DFT results

GGA-PBEsol gives a (010)-oriented surface of Ta2O5 (ditantalum pentoxide) (Cmmm) (t_film = 6.6 Å) a calculated bandgap of 1.81 eV. In the lab, bulk Ta2O5 (phase not stated) shows a band gap of 4.2 eV (300 K).

GGA-PBEsol predicts that a (100)-oriented surface of Ca6AuMg (C2/m) (t_film = 17.7 Å) has a calculated bandgap of 0.00 eV.

HSE predicts that a (001)-oriented surface of rock-salt cadmium monosulfide (t_film = 13.6 Å) has a calculated bandgap of 0.99 eV. As measured, bulk CdS (wurtzite, P63mc) has a band gap of 2.42 eV (at Γ).

HSE06@PBE predicts that the (110) surface of zinc-blende SiGe (F-43m) (6.0 Å film, hydrogen-capped) has a calculated bandgap of 2.17 eV. When Si0.5Ge0.5 (alloy, amorphous) is measured, the optical gap is 1.43 eV (film, hydrogenated a-Si,Ge:H, about 50 at.% Ge, magnetron sputtered, Tauc plot).